First-principles data

Q: What does HSE06 hybrid DFT give for a Hf_Zr center (site 1 of 2) in ZrCuGa (P-6m2) (1 of 12 replaced)?
A: The DOS within ~0.4 eV of E_F is 0.310 states/eV per atom.

Q: What does GGA-PBEsol give for a Zr_Ta center (next to 3 Ge, 5 Si, 2 Ta and 2 Ti) in ordered TaTi3Si2.5Ge1.5 (Pm) (1 of 4 replaced)?
A: The DOS within ~0.4 eV of E_F is 0.603 states/eV per atom.

Q: What does HSE06 hybrid DFT give for an O_N center in CaCo2Si2N (I4/mmm) (1 of 5 replaced)?
A: The DOS within ~0.4 eV of E_F is 0.351 states/eV per atom.

Task: estimate the GGA-PBEsol result for FeAlGe (P42/mmc).
Answer: DOS within ~0.4 eV of E_F 0.686 states/eV per atom, Hill-averaged shear modulus G_H 85.45 GPa, Hill Young's modulus E_H 215.0 GPa, elastic tensor component C11 298.6 GPa, elastic tensor component C12 41.44 GPa and elastic tensor component C13 77.71 GPa